DFT results

crystal, system, method, remark, mean static permittivity (at fixed strain), lowest principal static permittivity (at fixed strain), middle principal static permittivity (at fixed strain), highest principal static permittivity (at fixed strain)
tetragonal (P42/nmc) HfO2 with C on 1.56% of the anion sites and compensating vacancies on 1.56% of the O sites, "stress-free, Hf32CO62 cell", r²SCAN+rVV10, "this method missed its lab check; the tetragonal cell is distorted, and is tetragonal only on average; the cell is held, and may deform if free; functionals disagree widely; the atoms moved further after the cell was relaxed, which leaves some stress", 37.5, 19.4, 37.9, 55.2